DFT results

With r²SCAN, we obtain for rhombohedral InSi₂ (R3̄m, No. 166) (fixed InGa₂ cell) a mean bond length between the Si site and its 7 nearest neighbours of 2.809 angstrom.